AlIn3P2Sb2 (Cm, monoclinic); GW (G0W0 from HSE06); calculated band gap: 1.05 eV
CaZr2Pd2 (I4/mmm, tetragonal); HISS; calculated band gap: 0.00 eV